DFT results

Formula	Space group	Case	Method	Remark	Result	measured
Sn4CdSe2Te3	R3m	-	WC	doubtful: the gap is so narrow that the bands may be inverted	electron effective mass 0.17 m_e	-
sodium calcium yttrium telluride Na3CaYTe4	#215	-	DFT-PBEsol	-	volume 37.4 Å³/atom	-
C10H8I2N2Pt	#15	P = 1.5 GPa	DD-r2SCANH	-	computed smallest direct gap 3.293 eV	-
WLiNa2O3Cl3	#146	-	PET-OMAD-S (machine-learned potential)	-	elastic constant C11 30.50 GPa; elastic constant C12 31.74 GPa; elastic constant C13 21.61 GPa; elastic constant C33 55.26 GPa; elastic constant C44 0.84 GPa	-
SrCa6 intermetallic	#148	-	DFT-r2SCAN	-	density of states within about 0.2 eV of the Fermi level 1.419 states/eV per atom	-
Mg2GeO4	#227	P = 5 GPa	DFT-PBEsol	-	electron effective mass 0.33 m_e	-
Au2CdPbS3Te	Cm	on the lattice of Ag2CdPbS3Te	DFT-PBEsol	doubtful: a control may not isolate what it is meant to, or may not be quite as described	bulk modulus 28 GPa	-
thortveitite-type Sc2Si2O7	-	P = 7.5 GPa	DFT-r2SCAN	-	hole mass (harmonic mean over directions) 2.702 m_e	-
C6H9BrN2S2	C2/c	-	TASK	-	computed smallest direct gap 2.835 eV	-
Ag5Ge	R32	-	MACE-MPA-0 (machine-learned potential)	-	elastic constant C44 18.15 GPa; Poisson's ratio (Hill average) 0.381; longitudinal speed of sound in a polycrystal 3.231 km/s; transverse speed of sound in a polycrystal 1.419 km/s; elastic Debye temperature 181.9 K	-
C10H34N4Rb2O22P4	#2	-	rVV10	-	formation energy -0.98 eV/atom	-
β-quartz SiO2	-	-	G0W0+BSE	-	binding energy of the lowest direct exciton 1.306 eV; refractive index at 589 nm with excitons 1.488	refractive index = 1.54 (high (β) quartz, at 589 nm, average over directions, high-temperature form); SiO2 (α-quartz, P3121): exciton binding energy = 0.6 eV (single crystal, approximate, absorption edge minus first exciton peak)
Cd4SnSe4Te	#160	-	optPBE-vdW	-	density of states within about 0.2 eV of the Fermi level 0.146 states/eV per atom	-
RuNiCuAl intermetallic	#99	-	DFT-PBEsol	-	computed band gap 0.00 eV	-
Ga3SiCP2N	#6	-	MN15	-	computed band gap 2.85 eV	-
CdMg2CaTe3Se	#1	-	DFT-HSE06	-	computed band gap 1.65 eV	-